{"formula": "clean p(2×2)-reconstructed Ge(100) surface with asymmetric dimers", "case": "B2H6 adsorbed, A = 1.28 nm² per cell", "xc": "r2SCAN+rVV10", "minimum interatomic distance between H of the adsorbed molecule and Ge of the substrate surface [Å]": 2.10}